Crystal  Space group  System  Method  Result  observed
Cl5Cs2Ni  I4mm  neutral Cl monovacancy (V_{Cl}) (site 1 of 2), 32-atom cell, from the pure elements  DFT-r2SCAN  formation energy 1.1 eV  -
Fe2InNb  Fm-3m  (110) surface, 4.3 Å film  DFT (LDA)  net magnetic moment 0.8 μB/atom  -
AuCa4Pt  -  (001)-oriented slab, about 11 Å thick (on the ordered crystal's own axes), with Eu for the outermost Ca  DFT-HSE06  work function 2.8 eV  -
Al4MnRh3  P4/mmm  -  SOGGA  density of states within about 0.4 eV of the Fermi level 0.419 states/eV per atom; spin polarisation near the Fermi level -44.03 %; largest spin moment on one atom 1.672 μB  -
CdS  R3m  (11-20) surface, 10.3 Å film  DFT (LDA)  computed smallest direct gap 1.501 eV  bulk CdS (P63mc): band gap = 2.45 eV (298 K)
La2Rh  R-3m  (11-20) surface, 6.4 Å film  DFT-HSE06  density of states within about 0.2 eV of the Fermi level 0.928 states/eV per atom  -
Cu3RuZn4  P4/mmm  -  DFT-PBEsol  density of states within about 0.4 eV of the Fermi level 0.375 states/eV per atom  -
Ag3Li3Zn  Amm2  -  DFT-r2SCAN  density 6.362 g/cm³; mean distance to the nearest neighbour 2.683 Å; lattice constant a 4.548 Å; lattice constant b 4.540 Å; lattice constant c 20.72 Å; mean distance from Li to its 14 nearest neighbours 2.892 Å  -
CaSb  P63/mmc  -  DFT-PBEsol  formation energy -0.9 eV/atom  -
AgInNi2  P-3m1  (10-10) surface, 5.8 Å film  DFT-r2SCAN  mean distance to the nearest neighbour 2.465 Å; distance between the film's outermost nuclei 4.548 Å; shortest distance between two atoms 2.364 Å  -
Ag2S3SeSnSr  P1  -  DFT-r2SCAN  computed widest gap near the Fermi level 0.504 eV; computed gap between filled and empty levels 0.504 eV  -
RbNbCl6  R-3  (11-20) surface, 14.1 Å film  MS0  electron affinity 5.2 eV  -